We ran a calculation of effective masses (r2SCAN on HSE06's structure, without spin-orbit coupling) on calcium scandate (Cmce) and found that its electron effective mass in the lightest direction is 0.57 m_0, its largest principal value of the conduction-band effective mass tensor is 0.96 m_0, its electron effective mass for density of states calculations is 0.67 m_0, its energy separation to the next conduction band at the CBM is 0.54 eV, its minimum CB to CB+1 separation ΔE_min around the CBM is 0.49 eV and its energy separation between the CBM and the opposite-spin conduction band edge is 0.00 eV. We ran r2SCAN on cobalt sulfarsenide (P213) and found that its electron effective mass in the lightest direction is 2.92 m_0, its largest principal value of the conduction-band effective mass tensor is 2.92 m_0, its energy separation to the next conduction band at the CBM is 0.05 eV, its minimum CB to CB+1 separation ΔE_min around the CBM is 0.00 eV, its energy separation between the CBM and the opposite-spin conduction band edge is 0.00 eV and its lowest hole effective mass in any crystal direction is 0.57 m_0. When InNaSe2 (R-3m) is calculated with r2SCAN+rVV10, the electron effective mass in the lightest direction is 0.32 m_0, the largest principal value of the conduction-band effective mass tensor is 0.50 m_0, the energy separation to the next conduction band at the CBM is 2.76 eV, the minimum CB to CB+1 separation ΔE_min around the CBM is 2.68 eV, the energy separation between the CBM and the opposite-spin conduction band edge is 0.00 eV and the lowest hole effective mass in any crystal direction is 0.52 m_0. We ran r2SCAN+rVV10 on AgInMgTe3 (Cm) and found that its electron effective mass in the lightest direction is 0.12 m_0, its largest principal value of the conduction-band effective mass tensor is 0.18 m_0, its energy separation to the next conduction band at the CBM is 1.74 eV, its minimum CB to CB+1 separation ΔE_min around the CBM is 1.66 eV, its energy separation between the CBM and the opposite-spin conduction band edge is 0.00 eV and its lowest hole effective mass in any crystal direction is 0.21 m_0. We ran r2SCAN on Cd2O8Sn3 (P4332) and found that its electron effective mass in the lightest direction is 0.25 m_0, its largest principal value of the conduction-band effective mass tensor is 0.25 m_0, its energy separation to the next conduction band at the CBM is 3.15 eV, its minimum CB to CB+1 separation ΔE_min around the CBM is 2.73 eV, its energy separation between the CBM and the opposite-spin conduction band edge is 0.00 eV and its lowest hole effective mass in any crystal direction is 7.01 m_0. When MgS2Zn (Pna21) is calculated with r2SCAN+rVV10, the electron effective mass in the lightest direction is 0.24 m_0, the largest principal value of the conduction-band effective mass tensor is 0.26 m_0, the energy separation to the next conduction band at the CBM is 0.96 eV, the minimum CB to CB+1 separation ΔE_min around the CBM is 0.87 eV, the energy separation between the CBM and the opposite-spin conduction band edge is 0.00 eV and the lowest hole effective mass in any crystal direction is 1.45 m_0. When InS (Pnnm) is calculated with r2SCAN, the electron effective mass in the lightest direction is 0.23 m_0, the largest principal value of the conduction-band effective mass tensor is 0.75 m_0, the energy separation to the next conduction band at the CBM is 0.90 eV, the minimum CB to CB+1 separation ΔE_min around the CBM is 0.48 eV, the energy separation between the CBM and the opposite-spin conduction band edge is 0.00 eV and the lowest hole effective mass in any crystal direction is 0.38 m_0. Experiment gives InS (Pnnm) an electron mass of 0.4 m_e (orthorhombic). When BaMgO2 (P3121) is calculated with a calculation of effective masses (r2SCAN on HSE06's structure, without spin-orbit coupling), the electron effective mass in the lightest direction is 0.44 m_0, the largest principal value of the conduction-band effective mass tensor is 0.49 m_0, the electron effective mass for density of states calculations is 0.46 m_0, the energy separation to the next conduction band at the CBM is 1.10 eV, the minimum CB to CB+1 separation ΔE_min around the CBM is 0.94 eV and the energy separation between the CBM and the opposite-spin conduction band edge is 0.00 eV. When BaPb3Te4 (R-3m) is calculated with r2SCAN+rVV10, the electron effective mass in the lightest direction is 0.19 m_0, the largest principal value of the conduction-band effective mass tensor is 1.83 m_0, the energy separation to the next conduction band at the CBM is 0.47 eV, the minimum CB to CB+1 separation ΔE_min around the CBM is 0.40 eV, the energy separation between the CBM and the opposite-spin conduction band edge is 0.00 eV and the lowest hole effective mass in any crystal direction is 0.34 m_0. When Ca3SnTe4 (R-3m) is calculated with r2SCAN+rVV10, the electron effective mass in the lightest direction is 0.39 m_0, the largest principal value of the conduction-band effective mass tensor is 0.75 m_0, the energy separation to the next conduction band at the CBM is 0.64 eV, the minimum CB to CB+1 separation ΔE_min around the CBM is 0.54 eV, the energy separation between the CBM and the opposite-spin conduction band edge is 0.00 eV and the lowest hole effective mass in any crystal direction is 0.37 m_0. When SSiTe (P-1) is calculated with r2SCAN, the electron effective mass in the lightest direction is 0.39 m_0, the largest principal value of the conduction-band effective mass tensor is 2.89 m_0, the energy separation to the next conduction band at the CBM is 1.78 eV, the minimum CB to CB+1 separation ΔE_min around the CBM is 1.32 eV, the energy separation between the CBM and the opposite-spin conduction band edge is 0.00 eV and the lowest hole effective mass in any crystal direction is 1.05 m_0. When Mg3Mo4Na2O16 (P1) is calculated with r2SCAN, the electron effective mass in the lightest direction is 23.45 m_0, the energy separation to the next conduction band at the CBM is 0.16 eV, the minimum CB to CB+1 separation ΔE_min around the CBM is 0.07 eV, the energy separation between the CBM and the opposite-spin conduction band edge is 0.00 eV, the lowest hole effective mass in any crystal direction is 37.40 m_0 and the vertical energy spacing from the valence band edge to the next band below is 0.08 eV. We ran a calculation of effective masses (r2SCAN on HSE06's structure, without spin-orbit coupling) on HgMgTe2 (R3m) and found that its electron effective mass in the lightest direction is 0.06 m_0, its largest principal value of the conduction-band effective mass tensor is 0.12 m_0, its electron effective mass for density of states calculations is 0.07 m_0, its energy separation to the next conduction band at the CBM is 2.18 eV, its minimum CB to CB+1 separation ΔE_min around the CBM is 2.11 eV and its energy separation between the CBM and the opposite-spin conduction band edge is 0.00 eV.